Computed values

With r2SCAN, we obtain for an O atom (bonded to 1 In, 1 Ga and 1 Zn; 3.77 Å from the defect) at an O vacancy holding one H (charge -1; as H on metal; the missing O was bonded to 2 In, 1 Ga and 1 Zn; nearest metals Zn at 1.9 Å, Ga at 2.0 Å, In at 2.6 Å, In at 2.8 Å and Ga at 3.2 Å) in amorphous InGaZnO4 of low density (5.53 g/cm³) (remark: such values missed their lab check; a learned potential made the glass; metals trap two of the electrons, and in HSE06 such forms are almost never as stable as charge +1) an electric quadrupole coupling constant C_Q of the O-17 nucleus of 5.66 MHz and an electric-field-gradient (EFG) asymmetry η of 0.51.